rev-vdW-DF2//PBE0-D3(BJ) predicts that the gas-phase reaction CH3CCN(CH3)CH3 → CH3CCNCH3 + CH3 has a molar enthalpy of reaction at 298 K of 254.7 kJ/mol.

optB88-vdW//PBE0-D3(BJ) gives the gas-phase reaction Ru2Cl4(CO)6 → Ru2Cl4(CO)5 + CO (remark: the same calculation in ωB97M-V missed its lab check) a molar enthalpy of reaction at 298 K of 62.1 kJ/mol.

ωB97M(2)//PBE0-D3(BJ) predicts that the gas-phase reaction Ir(hfac)(C2H4)2 + NH3 → Ir(NH2)(C2H4)2 + Hhfac (hfac: hexafluoroacetylacetonato) (remark: not checked against measurements) has a reaction enthalpy change, ΔH_rxn (298 K) of 193.1 kJ/mol.

PW6B95-D3(BJ)//ωB97X-D3(BJ) gives the gas-phase abstraction InCl3 + SiH3 → InCl2 + SiH3Cl an enthalpy change from reactants to products at 298 K of -104.2 kJ/mol.

CCSD(T)//PBE0-D3(BJ) gives the gas-phase reaction GaH2(vinyl) → GaH3 + C2H2 (remark: not checked against measurements) a reaction enthalpy change, ΔH_rxn (298 K) of 169.0 kJ/mol.

rev-vdW-DF2//PBE0-D3(BJ) predicts that the gas-phase reaction cyclo[C(CCH)CHCHCHCHCH] → cyclo[C(CCH)CHCCHCHCH] + H has a molar enthalpy of reaction at 298 K of 465.2 kJ/mol.

ωB97M(2)//PBE0-D3(BJ) gives the gas-phase reaction TeH(OEt) → TeH(OH) + C2H4 (remark: not checked against measurements) a reaction enthalpy change, ΔH_rxn (298 K) of 65.8 kJ/mol.

RPBE//PBE0-D3(BJ) predicts that the gas-phase reaction Ru(acac)3 → Ru(CH3C(O)CHCO)(acac)2 + CH3 (acac: acetylacetonate) (remark: not checked against measurements) has a molar enthalpy of reaction at 298 K of 209.0 kJ/mol.

PBE0-D3(BJ)//ωB97X-D3(BJ) gives the gas-phase ligand exchange Pt(MeCp)(CH3)3 + Si2H6 → PtH(MeCp)(CH3)2 + CH3SiH2SiH3 (remark: not checked against measurements) an enthalpy change from reactants to products at 298 K of -55.0 kJ/mol.

ωB97M-V//ωB97X-D3(BJ) predicts that the gas-phase addition of CH3OH to RuOF4 to form Ru(CH3O)(OH)F4 (remark: not checked against measurements; spin-contaminated) has an enthalpy change from reactants to products at 298 K of -21.9 kJ/mol, a Gibbs free energy of reaction at 100 °C and 1 bar of 26.4 kJ/mol, a Gibbs free energy of reaction at 200 °C and 1 bar of 39.1 kJ/mol, a Gibbs free energy of reaction at 300 °C and 1 bar of 51.3 kJ/mol and a Gibbs free energy of reaction at 400 °C and 1 bar of 63.3 kJ/mol.

CCSD(T)//PBE0-D3(BJ) gives the gas-phase reaction WCp2H2 + NH3 → WCp2H(NH2) + H2 (remark: not checked against measurements) a reaction enthalpy change, ΔH_rxn (298 K) of 62.1 kJ/mol.

PW6B95-D3(BJ)//ωB97X-D3(BJ) gives the abstraction reaction ReCl5 + SiH3 → ReCl4 + SiH3Cl in the gas phase (remark: the same calculation in ωB97M-V missed its lab check on transition metals' reaction enthalpies; strong spin-orbit coupling is left out) an enthalpy change from reactants to products at 298 K of -188.4 kJ/mol.

PBE0-D3(BJ)//ωB97X-D3(BJ) gives the vapor-phase abstraction reaction of VOCl3 with hydrogen atoms producing VOCl2 and HCl (remark: the same calculation in ωB97M-V missed its lab check on transition metals' reaction enthalpies) an enthalpy change from reactants to products at 298 K of -114.5 kJ/mol.

PBE0-D3(BJ) predicts that the gas-phase reaction Sn(NMe2)4 + NH3 → Sn(NH2)(NMe2)3 + HNMe2 (remark: not checked against measurements) has a reaction enthalpy change, ΔH_rxn (298 K) of -0.3 kJ/mol and an entropy of reaction at 298 K and 1 bar of 41 J/(mol K).

PBE0-D3(BJ)//ωB97X-D3(BJ) predicts that the gas-phase reaction HCl + SiH3OSiOSiH3 → SiHCl(OSiH3)2 (second reactant: a molecular model of a twofold Si, which is a silylene; surface modeled: silica) (remark: not checked against measurements) has an enthalpy change from reactants to products at 298 K of -252.7 kJ/mol.

PBE0-D3(BJ) predicts that the gas-phase reaction Mo(iPr-amd)3 + NH3 → Mo(NH2)(iPr-amd)2 + HiPr-amd (iPr-amd: N,N'-diisopropylacetamidinato) (remark: not checked against measurements; a ground state's spin is unsure) has a reaction enthalpy change, ΔH_rxn (298 K) of 108.3 kJ/mol and an entropy of reaction at 298 K and 1 bar of 87 J/(mol K).

ωB97M(2)//PBE0-D3(BJ) predicts that the gas-phase reaction RhO2 → RhO + O (remark: not checked against measurements) has a molar enthalpy of reaction at 298 K of 465.2 kJ/mol.

PBE0-D3(BJ)//ωB97X-D3(BJ) gives the gas-phase reaction Hf(CH3O)3Cp + cyclo[NHSiH2NHSiH2] → Hf(cyclo[NSiH2NHSiH2])(CH3O)2Cp + CH3OH (second reactant: a molecular model of a silazane ring of two Si; surface modeled: silicon nitride) (remark: not checked against measurements; a structure keeps a stray imaginary mode) an enthalpy change from reactants to products at 298 K of 31.1 kJ/mol.

PBE0-D3(BJ)//ωB97X-D3(BJ) predicts that the gas-phase silylation Ru(MeCp)2 + SiH4 → Ru(MeCp)(SiH3) + MeCpH (MeCpH: 1-methylcyclopentadiene) (remark: not checked against measurements) has an enthalpy change from reactants to products at 298 K of 287.5 kJ/mol.

r²SCAN-D4//ωB97X-D3(BJ) predicts that the gas-phase reaction Hf(CH3)2Cp2 + C6H5OH → Hf(OC6H5)(CH3)Cp2 + CH4 (second reactant: a molecular model of a phenolic hydroxyl; surface modeled: an oxidised carbon mask, or a resist) (remark: not checked against measurements) has an enthalpy change from reactants to products at 298 K of -188.3 kJ/mol.

ωB97M-V//ωB97X-D3(BJ) gives the gas-phase abstraction Mo((CH3)3CN)2(N(CH3)2)2 + H → Mo(CH3C(CH2)(CH3)N)((CH3)3CN)(N(CH3)2)2 + H2 (remark: this method missed its lab check on transition metals' reaction enthalpies; a species has a lower, rearranged form) an enthalpy change from reactants to products at 298 K of -1.0 kJ/mol, a Gibbs free energy of reaction at 100 °C and 1 bar of -12.3 kJ/mol, a Gibbs free energy of reaction at 200 °C and 1 bar of -15.7 kJ/mol, a Gibbs free energy of reaction at 300 °C and 1 bar of -19.2 kJ/mol and a Gibbs free energy of reaction at 400 °C and 1 bar of -22.8 kJ/mol.

CCSD(T)//ωB97X-D3(BJ) predicts that vapor-phase SiH2 insertion into a bond of SiH2Cl2 producing SiH2ClSiH2Cl has an enthalpy change from reactants to products at 298 K of -212.6 kJ/mol.

CCSD(T)//ωB97X-D3(BJ) predicts that the homogeneous gas-phase reaction in which Si(CH3)3(N(CH3)2) exchanges a ligand with AlH3 to yield SiH(CH3)2(N(CH3)2) and AlH2(CH3) (remark: not checked against measurements) has an enthalpy change from reactants to products at 298 K of 3.5 kJ/mol.

PW6B95-D3(BJ)//ωB97X-D3(BJ) gives the gas-phase reaction Hf(CH3O)3Cp + Si(OH)2(OSiH3)2 → Hf(OSi(OH)(OSiH3)2)(CH3O)2Cp + CH3OH (second reactant: a molecular model of a geminal silanol; surface modeled: silica) (remark: not checked against measurements) an enthalpy change from reactants to products at 298 K of -42.3 kJ/mol.